1. GeCr4O7 (P63): PBE+U energy of formation -2.05 eV per atom
2. SnTa4C3Ge2 (#156): PET-MAD-S 1.6 (machine-learned potential) (remark: doubtful: it relaxed to a cell whose proportions differ from the given one's by over 8%) lowest optical phonon at the zone centre (negative if imaginary) 24.98 cm⁻¹
3. MnFe2Co2Ni7 (P-4m2): LDA theoretical band gap 0.00 eV
4. MgBi (#187): LDA density of states within about 0.2 eV of the Fermi level 0.505 states/eV per atom, mean Fermi velocity 10.39 10⁵ m/s
5. indium monoselenide, 2D sheet, biaxial strain ε_∥ = -1.5%: PBEsol hole mass (harmonic mean over directions) 4.764 m_e, energy relative to the unstrained cell 3.515 meV/atom, mean in-plane stress, positive in tension -1.128 N/m
6. Ge2BiSbTeSe4 (#8), (100) in-plane biaxial strain of -3.6%, no out-of-plane cell relaxation: PBEsol mean in-plane stress, positive in tension -5.757 GPa
7. Sr2MgWO6 (I4/m), +1% uniaxial strain along [001]: PBE (remark: doubtful) hole mass (harmonic mean over directions) 1.984 m_e
8. Fe2Co3Ni (#8), (100) in-plane biaxial strain of +2.25%, no out-of-plane cell relaxation: PBE (remark: doubtful) energy relative to the unstrained cell 14.72 meV/atom
9. Mg2Hg3Zn3S8 (#156), biaxially strained by -2% in the (0001) plane: HSE06@PBE theoretical smallest direct gap 1.195 eV
10. ZrTi6N7 (C2/m), +0.8% biaxial strain in the (001) plane: GFN1-xTB (tight binding) volume 9.3 Å³ per atom
11. TiSnS2Se2, sheet, on the lattice of HfSnS2Se2: PBEsol density of states within about 0.2 eV of the Fermi level 0.187 states/eV per atom
12. NbMo2ReS8 (#44): PBE+D3(BJ) volume 17.4 Å³ per atom